Task: estimate the DFT (PBEsol) result for Mo3Ru3Ga2 in R3m (+3% biaxial strain in the (0001) plane).
Answer: volume per atom 15 Å³ per atom

Task: estimate the AM05 result for AlBaBr₆ in Fm-3m, No. 225.
Answer: volume per atom 44 Å³ per atom